First-principles data

r²SCAN run on Li2B (P-3m1, trigonal) finished: volume = 14.6 Å3/atom
r²SCAN+rVV10 run on Mn3FeGe2 (Amm2, orthorhombic) finished: volume = 13.7 Å3/atom